Q: What does r2SCAN+rVV10 give for free-standing monolayer h-BN with one H-functionalized pore (six-atom ring vacancy, one H at each of the 6 rim sites) and a single NO molecule on the sheet (in its physisorption well) (remark: the molecule can also react with the sheet)?
A: The vertical distance from the center of mass (COM) to the sheet's midplane is 2.37 Å, the in-plane c.m. offset from the middle of the defect is 0.88 Å, the angle between the line from the molecule's N to its O and the normal that points away from the sheet is 99 degrees, the net molecular charge (Bader) is -0.01 e, the d_min(N_mol–B_sheet) is 3.05 Å and the d_min(N_mol–H_sheet) is 2.89 Å.

Task: estimate the r2SCAN+rVV10 result for a single CO molecule on freestanding graphene with a pore formed by removing two fused rings (ten carbons) and capping each of the 8 edge atoms with one H (in its physisorption well).
Answer: vertical distance from the center of mass (COM) to the sheet's midplane 2.23 Å, in-plane c.m. offset from the middle of the defect 0.40 Å, angle between the line from the molecule's O to its C and the normal that points away from the sheet 120 degrees, net molecular charge (Bader) 0.00 e, d_min(C_mol–H_sheet) 2.87 Å and shortest distance from the molecule's C to the sheet's C 3.62 Å